Calculated properties

In3GaTeSe3 (Pm), -2.25% biaxial strain in the (001) plane by PBE0@PBE → calculated band gap 2.01 eV
trigonal AlInPAs (P3m1, #156), +1% (0001) biaxial strain, out-of-plane dimension fixed by DFT (PBEsol) → calculated band gap 1.07 eV